First-principles data

crystal; space group; system; method; remark; result
IrCo2Ga; F-43m, No. 216; Mn-for-Co substitution (next to 4 Co and 4 Ir), 1 in 16; optPBE-vdW; -; "DOS within ~0.4 eV of E_F 0.983 states/eV per atom; DOS spin polarization near E_F -49.82 %; maximum local spin moment 3.084 μ_B"
W6IrAl; Pm-3; Sn substituting for Al, 1 in 4; DFT (r2SCAN); -; substitution energy E_sub 1.6 eV
NbIr; -; (101) film, about 9 Å thick, with V for the outermost Nb; MGGAC; -; magnetic moment per atom 0.4 μ_B/atom
MnPdP; P4/nmm, No. 129; -; DFT (PBEsol); -; "DOS within ~0.4 eV of E_F 0.525 states/eV per atom; DOS spin polarization near E_F -37.28 %; maximum local spin moment 1.762 μ_B"
In2Ga4P5Sb; Cm, No. 8; neutral vacancy on the Ga sublattice (site 2 of 4), 36-atom cell; DFT (PBEsol); -; "mean outward displacement of first-shell atoms from the defect site -0.159 angstrom; largest displacement magnitude among host-lattice atoms 0.256 angstrom"
Pb2CdS2Se; P1, No. 1; -; DFT (PBEsol); doubtful: it relaxed to a cell whose proportions differ from the given one's by over 8%; electron effective mass 0.22 m₀
Nb2Rh; I4/mcm, No. 140; (100) face, 6.2 Å film; DFT (PBEsol); -; surface energy per unit area 2.6 J/m^2
Cu2ZnSiS4; Pmn21; Sb substituting for Si, 1 in 4; DFT (r2SCAN); -; "total magnetic moment per cell 1 μ_B; maximum local spin moment 0.161 μ_B"
Co2Ni2InSb; P-6m2; -; SevenNet-0 (machine-learned potential); not the ground state; "single-crystal elastic constant C11 145.9 GPa; single-crystal elastic constant C12 167.1 GPa; single-crystal elastic constant C13 92.39 GPa; single-crystal elastic constant C33 262.0 GPa; single-crystal elastic constant C44 -8.97 GPa"
Cu3Zn; C2/m; neutral Cu-on-Zn antisite, 32-atom cell, Zn-rich; PET-MAD-S 1.6 (machine-learned potential); -; defect formation enthalpy ΔH_f 0.5 eV
VMnCoSi; F-43m; Nb substituting for V, 1 in 8; DFT (PBEsol); -; substitution energy E_sub 0.6 eV
Y5SbSe4; C2/m, No. 12; P-for-Se substitution (site 2 of 2), 1 in 20; hybrid DFT (HSE06); doubtful: it includes the strain energy of another functional's geometry; substitution energy E_sub -0.4 eV
Hg8SeTe7; P-42m, No. 111; -; DFT (PBEsol); -; calculated electronic gap between occupied and empty levels 0.000 eV
GaAl2As3; Cm, No. 8; -; DFT (r2SCAN); -; harmonic mean of the directional hole effective masses 0.222 m₀
TaSn2; P6222, No. 180; (11-20) face, 8.9 Å film; DFT (r2SCAN); -; DOS within ~0.2 eV of E_F 0.518 states/eV per atom
Nb2MoNi; P4/mmm, No. 123; (110) face, 6.8 Å film; DFT (PBEsol); -; surface energy per unit area 2.5 J/m^2